Simulation summary

| crystal | space group | system | method | remark | formation energy per atom [eV/atom] | expt. |
|---|---|---|---|---|---|---|
| Cs₄SeS₄ | P4̄3m | - | PBEsol | - | -0.74 | - |
| Sn₄Fe₇ | P6̄m2 | - | r²SCAN | doubtful: it includes the strain energy of another functional's geometry | 0.23 | - |
| TaNSe | P2₁/c | - | PBEsol | - | -0.80 | - |
| ordered W₀.₅Mo₀.₅O₂ | Pnc2 | - | LDA | doubtful: it includes the strain energy of another functional's geometry | -2.31 | - |
| BiAs₃SeTe₅ | Cm | - | LDA | doubtful: it includes the strain energy of another functional's geometry | -0.03 | - |
| YSc2Ga2N5 | R3m | - | RPBE | doubtful: it includes the strain energy of another functional's geometry | -0.86 | - |
| ordered Mg₀.₂₅Cd₀.₂₅Zn₀.₅O | P1 | ordering with P1 symmetry, 47% of pairs unlike | PBE | - | -1.62 | - |
| In4Ga3P6As | Cm | - | r²SCAN | - | -0.41 | - |
| Mg4Cd4S5Se3 | R3m | - | PET-OMat-S (machine-learned potential) | - | -0.98 | - |
| Fe₃NiO₆ | R3 | - | PW91 | doubtful: it includes the strain energy of another functional's geometry | -1.09 | - |
| AlIn₃Sc₃N₇ | Cm | - | MACE-MPA-0 (machine-learned potential) | - | -0.83 | - |
| Hf₂SrPbO₆ | P4mm | - | PBEsol | - | -2.97 | - |
| PbTa4C4Sn | P3m1 | - | r²SCAN | - | 0.08 | - |
| Zr₂Hf₃C₄N | Cm | - | PET-OMat-S (machine-learned potential) | - | -1.18 | - |
| YSc2Al2Sb5 | R3m | - | PBE | - | -0.48 | - |
| ordered K₁.₅Li₀.₅CrO₄ | P3̄m1 | - | PBE | doubtful: it includes the strain energy of another functional's geometry | -2.01 | - |
| SnGeSSe | Pm | - | r²SCAN | doubtful: it includes the strain energy of another functional's geometry | -0.34 | - |
| Li2Rh2NiSi2 | Pbam | - | PBE | - | -0.61 | - |
| CuScBr4 | C2/m | - | MACE-MPA-0+D3(BJ) (machine-learned potential) | - | -1.44 | - |
| TiO₂ | Pnma | - | WC | doubtful: it includes the strain energy of another functional's geometry | -3.05 | TiO2 (phase not stated): formation enthalpy -944.7 kJ/mol (298 K) |
| GaIn₆As₇ | R3m | - | SevenNet-0 (machine-learned potential) | - | -0.24 | - |
| Ir₇Cr₄Ge₆ | Im3̄m | - | PBE | - | -0.15 | - |
| ordered PtGe₀.₂₅Si₀.₇₅ | Pm | - | PBE | doubtful: it includes the strain energy of another functional's geometry | -0.60 | - |
| Y₄P₂Te₃ | P6̄m2 | - | LDA | - | -0.92 | - |
| TaTi₂C₂N | I4mm | - | PBE | doubtful: it includes the strain energy of another functional's geometry | -1.09 | - |
| HgY | R3̄m | - | r²SCAN | - | -0.47 | - |
| TiCoAgAl | P4mm | - | SCAN | - | -0.32 | - |
| In₅N₂P₂As | I4̄m2 | - | PET-OMAD-S (machine-learned potential) | - | 0.01 | - |
| K2PbGeO4 | C2 | - | r²SCAN | - | -1.73 | - |
| Co₃Hf₃Ge₂Si | P6̄ | - | PET-OMat-S (machine-learned potential) | - | -0.68 | - |
| TeSnO₄ | Cmmm | - | r²SCAN+rVV10 | doubtful: it includes the strain energy of another functional's geometry | -1.41 | - |
| TiSiO₄ | P6̄m2 | - | r²SCAN+D3(BJ) | - | -3.07 | - |